Sr$_{2}$PO$_{3}$N (space group Pnma), fluorine on the oxygen site, Wyck. 4c, x/a = 0.5, y/b = 0.25, z/c = 0.57 by r2SCAN with HSE06 band edges -> transition level above valence band (+1/-1) 3.15 eV, transition level below conduction band (+1/-1) 2.10 eV
strontium titanium oxide (SrTiO$_{3}$) (space group R-3c), niobium on the titanium site by hybrid DFT (HSE06) (remark: By its imaginary polar vibration the perfect crystal would distort at 0 K, and these numbers are for the undistorted form) -> transition level above valence band (+1/0) 3.40 eV, transition level below conduction band (+1/0) 0.00 eV
GaP$_{0.107}$As$_{0.893}$ (space group P6$_{3}$mc), random mixed crystal by hybrid DFT (HSE06) -> gaps to the conduction edge at other points (near k = (0.45, 0, 0.33)) 1.78 eV
Zn4SeS3 (space group R3m), Se on Zn's site, site 3a at 0 0 0.5 by DD-RSH-CAM (remark: further charges may be stable) -> transition level above valence band (-1/-2) 2.44 eV, transition level below conduction band (-1/-2) 0.90 eV